DFT results

## Sr2NCl (No. 166), -3% biaxial strain in the (0001) plane
HSE06@PBE results
calculated smallest direct gap: 3.066 eV

## SnC3 (No. 115)
GW (G₀W₀@PBE) results
calculated smallest direct gap: 1.206 eV

## RbNaPtI6 (No. 216)
HSE06@PBE results
calculated smallest direct gap: 0.901 eV

## Ga4PAsSb2 (Cm), -3% biaxial strain in the (001) plane
SCAN results
remark: doubtful: the gap is so narrow that the bands may be crossed or inverted
calculated smallest direct gap: 0.087 eV

## GaAlB2N4 (No. 25)
PBE0@PBE results
calculated smallest direct gap: 4.962 eV

## HgZnS2 (No. 160)
PBEsol results
calculated smallest direct gap: 0.236 eV

## GaAl2N2P (No. 4), +3% uniaxial strain along [100]
HSE06@PBE results
calculated smallest direct gap: 3.491 eV

## Y3Sc4InN8 (No. 6)
r²SCAN results
calculated smallest direct gap: 0.889 eV

## ScPb2TaO6 (Pmm2), +1% uniaxial strain along [001]
HSEsol results
calculated smallest direct gap: 3.711 eV

## In4GaScN6 (No. 8), on the lattice of In4GaAlN6
HSE06 results
calculated smallest direct gap: 2.194 eV

## Ti3SiO8 (P2/m)
GW (G₀W₀@PBE) results
calculated smallest direct gap: 3.168 eV

## MgCd2ZnTe4 (Cm), +1% uniaxial strain along [001]
HSE06@PBE results
calculated smallest direct gap: 1.704 eV